Simulation summary

With GGA-PBEsol, we obtain for the (110) surface plane of MnRuCoSn (space group F-43m) (6.4 Å film) an electron work function of 4.52 eV.

With r²SCAN, we obtain for the (11-20) surface plane of Zr2NiAsP (space group P63/mmc) (5.7 Å film) an electron work function of 4.12 eV.

With r²SCAN, we obtain for platinum replacing niobium (Pt_Nb) in NbO (space group Pm-3m) (1 in 12) a mean density of states in a window of roughly ±0.4 eV centred on E_F of 0.379 states/eV per atom.

With mTASK, we obtain for the (100) surface plane of MgCd2Hg2Se5 (space group I-4m2) (6.5 Å film) an EA of 3.62 eV.

Calculations on Pb substituting for Tl in Na2AgTlF6 (space group R3) (1 in 4) with r2SCAN+rVV10 yield a ΔE_sub of -0.78 eV.

With r²SCAN, we obtain for the (001) surface plane of Ti3W (space group Cmcm) (6.6 Å film) a calculated bandgap of 0.00 eV.

With r2SCAN+SOC, we obtain for Pd15AgSn4 (space group P4/mmm) a mean density of states in a window of roughly ±0.4 eV centred on E_F of 0.596 states/eV per atom.

Calculations on a thin film exposing the (10-10) face of PbSnS2 (about 8 Å thick ({211} on the underlying cubic axes), with Sr for the outermost Pb) with HSE yield a calculated direct band gap of 0.928 eV.